compound, symmetry, case, method, remark, result
rhodium silicide (RhSi), P2_13, -, RPBE on rescaled r2SCAN geometries, not checked against measurements, area-normalized bulk ballistic conductance G_bal/A along [100] at 300 K 0.102 ×10¹⁵ S/m²
loss of H⁺ from the monoanion HSO3⁻ to form the dianion SO3²⁻ in water, -, "ligand, in any protonation state: sulfite", r2SCAN-D4/SMD//B3LYP-D4 with no outer waters and a literature proton hydration energy, the same calculation in ωB97M-V/SMD missed its lab check; the method's mean absolute error on like measurements is 3.4 log units, pK_a at 25 °C 16.9
the gas-phase dissociative electron attachment e⁻ + MoOBr → MoBr + O⁻, -, -, PBE0-D3(BJ)//ωB97X-D3(BJ), not checked against measurements, thermodynamic threshold energy at 0 K 4.53 eV
gaseous Rh(acac)(NH2)2, -, acac: acetylacetonate, ωB97M-V//ωB97X-D3(BJ), "the singlet is spin-contaminated, so the true gap may be twice this", singlet energy relative to the triplet 21.2 kJ/mol
an adlayer of SiH3 on Mo(111), -, 1.2 nm² cell, rev-vdW-DF2, "a forced packing, past saturation", work function at a coverage of 6.7 per nm² 4.03 eV; average net Bader charge on each adsorbate at 6.7 nm^-2 -0.51 e
alpha-Si3N4, P31c, "Ba on Si's site, on the 6c site with 4 N neighbours at a mean 1.74 Å", DD-RSH-CAM, a charge may not be stable, (0/1-) defect level above the top of the valence band 3.46 eV; (0/1-) defect level below the bottom of the conduction band 3.79 eV; (1-/2-) defect level above the top of the valence band 3.60 eV; (1-/2-) defect level below the bottom of the conduction band 3.65 eV
CH3CNC adsorbed on Ru(0001), -, -, RPBE//rev-vdW-DF2, the same calculation in rev-vdW-DF2 missed its lab check, "ΔE_f (vs. CH4(g), NH3(g), H2(g)) 4.81 eV"
free-standing (011) slab of monoclinic (P21/c) ZrO2 with 10 cation layers, -, bare, r2SCAN+rVV10, not checked against measurements, surface stress f along the 5.13 Å cell axis (f > 0 for tension) -1.33 N/m; surface stress τ transverse to the 5.13 Å unit-cell edge (τ > 0 tensile) 2.06 N/m; absolute shear surface stress along the 5.13 Å lattice vector 0.23 N/m